DFT results

compound; system; theory; remark; In 1s XPS binding energy shift (initial-state approximation) referenced to the mean of all In sites in the defect-free film [eV]; defect-induced initial-state shift in the In 1s binding energy of the same atom [eV]
non-crystalline InGaZnO4; "In atom (bonded to 5 O; to 6 O without the defect; 2.51 Å from the defect) at an O vacancy (charge +2; the missing O was bonded to 3 In and 1 Zn; nearest metals In at 2.2 Å, In at 2.4 Å, Zn at 2.5 Å, In at 2.5 Å and Zn at 3.1 Å)"; r2SCAN meta-GGA; "not checked against measurements; a learned potential made the glass; without the cell's charged background, about 0.2 eV higher per unit of positive charge; with the core hole its sign may differ"; 0.43; 0.75
amorphous indium gallium zinc oxide with an atomic ratio of In:Ga:Zn = 2:1:1; "In atom (bonded to 5 O; 3.78 Å from the defect) at an O vacancy holding one H (charge +1; as H on metal; the missing O was bonded to 1 In, 1 Ga and 1 Zn; nearest metals Ga at 1.8 Å, In at 2.3 Å, Zn at 2.6 Å, Ga at 3.3 Å and Zn at 3.5 Å)"; r2SCAN meta-GGA; "not checked against measurements; a learned potential made the glass; without the cell's charged background, about 0.2 eV higher per unit of positive charge; with the core hole its sign may differ"; 0.46; 0.02